First-principles data

At the MACE-MPA-0 (machine-learned potential) level, the neutral Vac_Th defect in thorium tantalum oxide (ThTa2O7) (P-1) (40-atom supercell, referenced to the pure elements) shows a formation energy of 14.6 eV.
At the PET-OMat-S (machine-learned potential) level, a neutral Ti vacancy (next to 4 Co, 4 Ru, 1 Ta and 5 Ti) in Ti3Ta2Ru4Co (P4mm) (40-atom cell, from the pure elements) shows a formation energy of 2.5 eV.
At the SevenNet-l3i5+D3(BJ) (machine-learned potential) level, a neutral F interstitial in La2CdZnAs2O2 (P-4m2) (32-atom cell, from the pure elements) (remark: doubtful: the cell, or its vacuum, may be too small for this result) shows a formation energy of -3.0 eV.
At the rVV10 level, the neutral Ti_i defect in TiPt4Se5Te5 (P3m1) (45-atom supercell, referenced to the pure elements) shows a formation energy of -1.3 eV.
According to DFT-PBEsol, a neutral Te interstitial in La8P3NTe4 (R-3m) (32-atom cell, from the pure elements) has a formation energy of -1.0 eV.
At the r2SCAN+D3(BJ)-ATM level, the neutral Vac_As defect in Mo2AsS2 (P-1) (30-atom supercell, referenced to the pure elements) (remark: doubtful: it includes the strain energy of another functional's geometry) shows a formation energy of 2.0 eV.
According to N12, the neutral Vac_P defect (3-fold site) in calcium nickel phosphide (Ca2Ni3P4) (P-4m2) (36-atom supercell, referenced to the pure elements) (remark: doubtful: it includes the strain energy of another functional's geometry) has a formation energy of 2.0 eV.
At the r2SCAN+SOC level, the neutral Cd_i defect in Cd3ZnS3Se (Amm2) (32-atom supercell, referenced to the pure elements) (remark: doubtful: it includes the strain energy of another functional's geometry) shows a formation energy of 2.3 eV.
At the rev-vdW-DF2 level, the neutral N_i defect in Ti-Nb-Mo-Al compound TiNbMo2Al12 (I4/mmm) (32-atom supercell, referenced to the pure elements) (remark: doubtful: it includes the strain energy of another functional's geometry) shows a formation energy of -0.1 eV.
At the DFT-HSE06 level, the neutral Vac_Cu defect in La-Cu-In compound LaCu4In (F-43m) (24-atom supercell, referenced to the pure elements) (remark: doubtful: it includes the strain energy of another functional's geometry) shows a formation energy of 1.0 eV.
At the DFT-r2SCAN level, a neutral Pt vacancy (site 1 of 3) in Pt5Ag3 (Cm) (32-atom cell, Pt-rich) shows a formation energy of 1.2 eV.
At the PET-OMat-S (machine-learned potential) level, a neutral Ir-on-Al antisite (9-fold site) in LaIr2Al3 (Cmcm) (24-atom cell, from the pure elements) shows a formation energy of 0.9 eV.